Simulation summary

HSE06 gives phosphorus substituting for tin in stannite copper zinc tin selenide (substitution level 1/4) (remark: doubtful: it includes the strain energy of another functional's geometry) a substitution energy of 2.2 eV. PBEsol gives silver substituting for iridium in hexagonal Mg₃Ir₃ZnGa₂ (space group P6̄2m) (substitution level 1/9) a substitution energy of 0.8 eV. r2SCAN gives tellurium substituting for chlorine in monoclinic Sr₃SiCl₂ (space group C2/m) (substitution level 1/10) a substitution energy of 0.7 eV. MACE-MPA-0 (machine-learned potential) predicts that antimony substituting for bismuth (6-fold site) in monoclinic Li₄Ba₃Bi₄ (space group C2/m) (substitution level 1/12) has a substitution energy of -0.3 eV.